We ran SevenNet-l3i5 (machine-learned potential) on a neutral sulfur vacancy defect in Sc2SbS in No. 160 (28-atom supercell, referenced to the pure elements) and found that its defect formation energy is 4.30 eV. We ran LDA on the (010) surface of Ca2ScBiO6 in P21/c (11.5 Å film) and found that its electron affinity χ is 4.94 eV. We ran HSE06 on substitutional chlorine on the fluorine site in a sheet of ZrP2O6F2 (on 1 of 6 sublattice sites) (remark: doubtful) and found that its IP is 9.00 eV. We ran evGW0@r2SCAN on a sheet of In2TeSe in P-3m1 (2 layers) and found that its calculated lowest direct band-gap energy E_dir is 2.162 eV. We ran HSE06 on rhombohedral graphite (C) in R-3m and found that its calculated electronic gap between occupied and empty levels is 0.048 eV. We ran r2SCAN on Zr2FePt9 in No. 123 (remark: not the ground state) and found that its DOS within ~0.4 eV of E_F is 0.480 states/eV per atom, its near-E_F spin polarization is -25.38 % and its highest spin moment of any atom is 3.706 μ_B. We ran vdW-DF-cx on HfTaSi in No. 139 and found that its DOS within ~0.2 eV of E_F is 0.438 states/eV per atom. We ran r2SCAN+rVV10 on the (110) surface of Co3CuAl2 in P4mm (7.9 Å film) and found that its calculated energy gap is 0.00 eV.